First-principles data

[RPBE] Y6Nb3C8 (space group P-31m), compare: mixture: GGA-RPBE energy gap = 0.00 eV
[RPBE] Ba3Cu4Si2 (space group Cmmm), compare: mixture: GGA-RPBE energy gap = 0.00 eV
[RPBE] Sm3Y2Pt2Bi (space group I-42m), compare: mixture (remark: 4f levels left out): GGA-RPBE energy gap = 0.00 eV
[RPBE] Fe4BP2 (space group I4/mcm), compare: mixture: GGA-RPBE energy gap = 0.00 eV
[RPBE] Fe7Co11 (space group Cmmm), compare: mixture: GGA-RPBE energy gap = 0.00 eV
[RPBE] NaAuIn3Pb (space group Cmcm), compare: mixture: GGA-RPBE energy gap = 0.00 eV
[RPBE] Si4N5 (space group C2/m), compare: mixture: GGA-RPBE energy gap = 2.89 eV
[RPBE] Mn2TiSi4O12 (space group P-1), compare: mixture: GGA-RPBE energy gap = 0.84 eV
[RPBE] ZrRhSb (space group Pnma), compare: structure: GGA-RPBE energy gap = 0.00 eV
[RPBE] CsCl-type LiPd (space group Pm-3m), compare: elements: GGA-RPBE energy gap = 0.00 eV
[RPBE] MoRe2B (space group Cmcm), compare: mixture: GGA-RPBE energy gap = 0.00 eV
[RPBE] Zr6Os4Hg3 (space group I4/mmm), compare: mixture: GGA-RPBE energy gap = 0.00 eV